Calculations on a complex of Ca incorporated on the Zr sublattice and C incorporated on the O sublattice in monoclinic ZrO2 (P21/c, No. 14) (charge -1, spin 1/2, on the O site with 3 Zr at a mean 2.09 Å, about C1 symmetry, nucleus: Zr with 7 O at 2.05 to 2.27 Å, 3.13 Å from the atom with the most spin) with r²SCAN on HSE06 geometries yield a quadrupole coupling eQVzz/h of ⁹¹Zr of -23.6 MHz and a net spin on the atom (in its Voronoi cell) of 0.013 electrons.
With r²SCAN on HSE06 geometries, we obtain for a complex of a vacancy on the O sublattice and Sr incorporated on the Hf sublattice in ordered Hf0.5Zr0.5O2 (Pc, No. 7) (polar orthorhombic phase, Hf and Zr in alternate (001) planes, charge -1, spin 1/2, on the O site with 2 Hf and 1 Zr at a mean 2.11 Å, about C1 symmetry, nucleus: Zr with 6 O at 2.03 to 2.24 Å, with the most spin) a quadrupole coupling eQVzz/h of ⁹¹Zr of -52.2 MHz and a net spin on the atom (in its Voronoi cell) of 0.322 electrons.